DFT results

LAK predicts that fcc rhodium (remark: not checked against measurements) has a ρ₀λ figure of merit in the constant-mean-free-path approximation of 3.20 ×10⁻¹⁶ Ω m².

DFT (r2SCAN) gives LiSn [P2/m] (r2SCAN structure, axes b < a < c) a ρλ (constant λ, from direction-averaged σ) of 13.6 ×10⁻¹⁶ Ω m².